First-principles data

Cd on Ga's site next to Mn on Ga's site in wurtzite GaN (P63mc) (in its lowest form at each charge) was studied in HSE06 hybrid DFT (remark: not checked against measurements), where its change in formation energy at a hydrostatic volume change of -1.5% (charge 0) equals 140 meV, its change in formation energy at a hydrostatic volume change of +1.5% (charge 0) equals -138 meV, its change in formation energy at -2% biaxial strain in the (001) plane (charge 0) equals 345 meV, its change in formation energy at +2% biaxial strain in the (001) plane (charge 0) equals -376 meV, its change in formation energy at -1% strain under uniaxial stress along [100] in the most favourable orientation (charge 0) equals 29 meV and its change in formation energy at +1% strain under uniaxial stress along [100] in the most favourable orientation (charge 0) equals -101 meV.